{"compound": "BaSrTiPbO6", "space_group": "Pmm2, No. 25", "method": "GGA-PBE", "mean Sr–neighbor distance (12 nearest neighbors) [angstrom]": 2.981}
{"compound": "ordered Ba0.5Sr0.5Hf0.5Zr0.5O3", "space_group": "Pmmm, No. 47", "method": "GGA-PBEsol", "mean Sr–neighbor distance (12 nearest neighbors) [angstrom]": 2.918}